Computed values

When TlLa2NbMo2O12 (P-1) is calculated with G₀W₀@r²SCAN (with r²SCAN's spin-orbit coupling added), the calculated energy of the minimum direct gap above Eg in G₀W₀ with SO coupling is 0.10 eV.

We ran G₀W₀@r²SCAN (with r²SCAN's spin-orbit coupling added) on Ge1 O6 Si2 (C2/c, monoclinic) and found that its calculated energy of the minimum direct gap above Eg in G₀W₀ with SO coupling is 0.04 eV.

We ran G₀W₀@r²SCAN (with r²SCAN's spin-orbit coupling added) on Ge1 O8 Ti3 (P-4m2, tetragonal) and found that its calculated energy of the minimum direct gap above Eg in G₀W₀ with SO coupling is 0.27 eV.